Simulation summary

According to PET-OMat-S (machine-learned potential), the (100) surface of CaMnBi2 [P4/nmm] (9.0 Å film) (remark: not the ground state) has a surface energy of 0.4 J/m2.
According to PBE, the (010) surface of HfSiO4 [Cmmm] (13.0 Å film) has a calculated band gap of 1.5 eV. Measurements on bulk HfSiO4 (amorphous) find a band gap of 6.0 eV.